Calculated properties

We ran r2SCAN+rVV10 on an adsorbed B monomer on clean NiSi(010) (Miller indices referred to the Pnma cell with shortest edge b) (remark: the thin slab distorts; the surface is metastable, as it has a lower form) and found that its d_TS(ad–Ni), shortest, lowest-barrier hop is 1.89 Å, its elevation above the unadsorbed surface's outermost atom at the activated state of the easiest hop is 0.17 Å, its q_Bader(TS), lowest-barrier hop is -0.88 e and its absolute Hirshfeld spin moment of the adatom at the saddle point of the easiest hop is 0.00 μ_B.
When an O atom (bonded to 2 In and 1 Ga at 1.86 to 2.12 Å) in amorphous oxide with a metal composition of In:Ga:Zn = 4:1:1 (defect-free, melt-quenched sample 7) is calculated with HSE06 on r2SCAN geometries (remark: such values missed their lab check; a learned potential made the glass), the ¹⁷O quadrupole coupling constant (C_Q) is 4.35 MHz.
We ran optB88-vdW//rev-vdW-DF2 on the reaction W(CH3)* → W* + CH3* on Si-terminated tetragonal WSi2(112) precovered with 14.5 Si per nm² (1.24 nm² cell) (remark: the same calculation in rev-vdW-DF2 missed its lab check on clean surfaces' barriers; the surface itself rearranges; the search may have missed a lower arrangement of the layer) and found that its activation energy from the adsorbed reactant is 0.82 eV.
We ran r2SCAN+rVV10 on a cluster of 3 Re atoms on Si(111) with each top Si atom bonded to one CH3 (lowest-energy geometry found, no chemical reaction with the support) (remark: this method missed its lab check; rests on an intact structure that is metastable against reacting with the surface) and found that its energy per atom to break the cluster up completely into isolated adatoms on the surface is 2.39 eV, its adatom detachment energy (one atom, final state an isolated adatom) is 3.89 eV, its per-atom energy with the bulk metal as zero is 5.40 eV and its average energy per atom needed to remove all atoms of the cluster from the surface to vacuum as free atoms is 2.56 eV.
When the dissociation of adsorbed SiH3N(CH3)2 into adsorbed N(CH3)2 and SiH3 on Si-terminated TaSi2(10-12) with 15.7 preadsorbed F atoms per nm² (in-plane cell area 1.53 nm²) is calculated with harmonic transition-state theory on rev-vdW-DF2 (remark: this method missed its lab check on clean surfaces' barriers; the layer has a lower arrangement that the search missed; the barrier may be too high, as the path starts above the reactants' lowest state; the surface itself rearranges; counts from the reactant's rearranged layer; the top may be too high, as its layer is in a higher form than the reactant's; the search may have missed a lower arrangement of the layer; may include a further rebuilding of the surface; only an estimate, as no saddle converged; may be too fast, as any rise to the separated fragments isn't counted), the log10(reaction probability per collision from the gas) at 300 °C, site blocking by the layer ignored is -17.5.
We ran r2SCAN meta-GGA on cadmium at the gallium position (Cd(Ga)) in CuAu-type InGaAs2 (-1 charge state, (001) monolayer superlattice of In and Ga planes approximating the largely random alloy) (remark: such values missed their lab check; one k-point can split like atoms by about 0.3 eV) and found that its As 3d binding-energy shift from the defect-free crystal in the initial-state approximation (average of 4 atoms 2.6 Å from the defect center) is -0.56 eV.
When single Ga atom on freestanding 1H-WS2 monolayer with two adjacent S vacancies in the top S layer (initial adsorption site, atom arriving from below) is calculated with r2SCAN+rVV10 (remark: this method missed its lab check), the height above the mid-plane of the sheet is -3.47 Å.
When the reaction Co(iPr-amd)2(g) → Co(s) + 3/2 HiPr-amd(g) + 1/2 CH3CH(CH3)NCCH2(g) + 1/2 CH3CN(g) + 1/4 C2H4(g) (HiPr-amd: N,N'-diisopropylacetamidine, iPr-amd: N,N'-diisopropylacetamidinate) is calculated with RPBE//rev-vdW-DF2 (remark: this method missed its lab check, putting depositions too far uphill), the electronic energy of reaction is -0.33 eV, the Gibbs free energy of reaction at 200 °C and 1 bar partial pressure of each gas is -2.03 eV, the Gibbs free energy of reaction at 300 °C and 1 bar partial pressure of each gas is -2.36 eV and the Gibbs free energy of reaction at 400 °C and 1 bar partial pressure of each gas is -2.68 eV.
We ran r2SCAN meta-GGA on Ge:Se (Fd-3m, [Se] = 3.4×10²⁰ cm⁻³, 0.781% of Ge sites) (neutral dopants in a periodic supercell, undoped r2SCAN lattice parameters, without SOC, CBM taken at L) (remark: not checked against measurements; the band edge that is followed isn't the host's outermost in this method; its carriers are neither clearly free nor bound) and found that its computed bandgap shift upon doping, measured between the host-like band edges is -0.025 eV.
When a regular Ga-O bond near the interface of HfO2-covered GaN(0001) (0.0 Å into the GaN from interface 1, the Ga face, (0001), of GaN against HfO2, total charge 0, reaction: among the atoms of Ga-O + H2, a step that breaks O-Hf, O-Hf, Hf-O, Hf-O, Hf-H, Hf-O, O-Hf and H-H and forms O-H, O-Hf, Hf-O, O-Hf, Hf-O, Hf-O, Hf-H and Hf-O) is calculated with RPBE (remark: one path at one site in one model; may include a change elsewhere in the stack; not checked against measurements), the relative energy of the initial state (zero: separated neutral site and H2 gas molecule) is 1.46 eV and the relative energy of the final state (zero: separated neutral site and H2 gas molecule) is 1.44 eV.
When the product complex of the gas-phase abstraction ZrF4 + SiCl3 → ZrF3 + SiCl3F (doublet) is calculated with ωB97X-D3(BJ), the zirconium–fluorine distance for the bond that the reaction cleaves is 4.65 Å, the Zr-F Mayer bond order (bond broken by the reaction) is 0.00, the r(Si–F) for the bond made in the reaction is 1.60 Å and the Mayer bond index of the Si-F bond that the reaction creates is 1.16.
We ran B3LYP-D4/C-PCM on the intermediate in the aqueous cleavage of the Si-Si bond of SiH(OH)-SiH2 in the ring SiH(OH)(SiH2)5 (a cluster model of amorphous silicon) by water (3 further explicit waters, in pure water, direct path with no adduct; at this point: with the bond broken and a new group on the center) and found that its d(Si–Si) for the bond to the leaving group is 4.343 Å.